DFT results

With r2SCAN+rVV10, we obtain for RbSc2SbSe5 (space group P21/m, no. 11) a heat of formation of -1.45 eV atom⁻¹.

Calculations on TiVBr2Cl2 (space group P2/c, no. 13) with r2SCAN+U+rVV10 yield a theoretical smallest valence-to-conduction band separation at the same k-point of 1.93 eV.